DFT results

a-InGaZnO4, O atom (bonded to 3 In; 2.97 Å from the defect) at an O vacancy holding two H (charge +2; as one H on metal and a hydroxyl; the missing O was bonded to 2 Ga and 1 Zn; nearest metals Ga at 2.0 Å, Zn at 2.1 Å, Ga at 2.5 Å, Ga at 3.1 Å and In at 3.4 Å) by DFT-r2SCAN (remark: such values missed their lab check; a learned potential made the glass) -> C_Q(¹⁷O) 5.43 MHz, η_Q 0.03